Computed values

Ru (ruthenium) (P63/mmc), interstitial O paired with Si substituting for Ru, 96-atom host supercell / PBEsol on rescaled r2SCAN geometries (remark: not checked against measurements) / binding energy Eb in the most energetically favorable arrangement identified (positive values indicate attraction): 1.329 eV
Mo (molybdenum) (Im-3m), interstitial O paired with Ag substituting for Mo, 108-site cell, d_pair = 2.61 Å, 2 host neighbors in common, CN(O–Mo) = 5 / PBEsol on rescaled r2SCAN geometries (remark: not checked against measurements; the interaction reaches far, so further shells and periodic images may matter) / binding energy of the complex (positive if association is favoured): 0.589 eV